| Compound | System | Theory | Remark | Quadrupole coupling eQVzz/h of ⁹¹Zr [MHz] | Field-gradient asymmetry η |
|---|---|---|---|---|---|
| monoclinic zirconia | Cl at the O position next to an O self-interstitial, charge -2, spin 1/2, on the O site with 3 Zr at a mean 2.09 Å, about C1 symmetry, nucleus: Zr with 7 O at 2.05 to 2.21 Å, 3.38 Å from the atom with the most spin | HSE06 | not checked against measurements | -28.3 | 0.49 |